Simulation summary

Crystal & Symmetry & Theory & Average surface energy of the equilibrium crystal shape [J/m²] & Wulff area fraction of the main facet family [%] & Flatness of the equilibrium crystal shape & Equilibrium crystal shape (ECS) elongation & ECS sphericity & Energy of formation of a 5 nm nanocrystal [eV per atom] \\
\hline
Pb$_2$TiO$_4$ & P4$_2$/mbc, #135 & r2SCAN+U & 0.45 & 35 & 1 & 1.58 & 0.91 & -2.126 \\